## second transition state in the aqueous cleavage of the Si-O bond of Si(CH3)(OH)2-OSiH3 (a cluster model of a low-k organosilicate) by acetic acid, 3 further explicit waters, etchant at 1 mol/L, associative path; at this point: Si-O breaks
B3LYP-D4/C-PCM results
Si–O distance to the leaving group: 2.400 angstrom
unsigned wavenumber of the imaginary mode: 98 cm-1